At the r²SCAN level, Hf6CuP2 (hafnium copper phosphide) [P-62m, No. 189] shows a ΔEf of -0.73 eV per atom.
At the r²SCAN+U level, Mn5Cr(PO4)6 [P1] shows a ΔEf of -2.31 eV per atom.